Computed values

At the r²SCAN+U level, WLi$_{3}$F$_{7}$ (R3m, no. 160) shows a magnetization M of 0.18 μB/atom.

According to r2SCAN, TiNiSb (F-43m) has a magnetization M of 0.00 μB/atom.